formula  space group  system  functional  summed spin population Σρ(C) [electrons]  summed spin population Σρ(O) [electrons]  summed spin population Σρ(Si) [electrons]
4H-carborundum  P63mc  oxygen replacing carbon next to a carbon monovacancy, 4H polytype, C(h) and C(k) sites, q = -1, S = 1/2, symmetry ~Cs  HSE06  0.32  0.03  0.65